crystal; system; theory; remark; calculated mean energy of the lowest minority-spin impurity band in the gap (above the valence band edge) [eV]; calculated bottom of the lowest minority-spin impurity band in the gap (above the valence band edge) [eV]; calculated top of the lowest minority-spin impurity band in the gap (above the valence band edge) [eV]; filling of the lowest minority-spin impurity band in the gap [%]; share on Tl of the lowest minority-spin impurity band in the gap [%]; share on Tl's neighbors of the lowest minority-spin impurity band in the gap [%]
thallium-doped 3C-SiC (F-43m) with [Tl_C] = 7.6×10²⁰ cm⁻³ (1.56% of that sublattice); neutral dopants arranged periodically, fixed undoped r2SCAN cell, without spin-orbit interaction; TASK on r²SCAN geometries; not checked against measurements; 1.62; 1.48; 1.89; 100; 31; 25